With MACE-MPA-0 (machine-learned potential), we obtain for BiTiCaNaO6 (F-43m, cubic) a formation energy from the elements of -2.15 eV per atom.
Calculations on Co4PtPd2Ni3 (P4mm) with DFT (r2SCAN) yield a bulk modulus of 210 GPa.
With DFT (PBEsol), we obtain for MnCo2Al2Ga2 intermetallic (P-4m2, tetragonal) (remark: doubtful) a ΔE relative to the P4mm configuration of -1.617 meV/atom.
Calculations on HfPt2 intermetallic (I4/mmm, tetragonal) with SevenNet-0 (machine-learned potential) yield a bulk modulus of 188 GPa.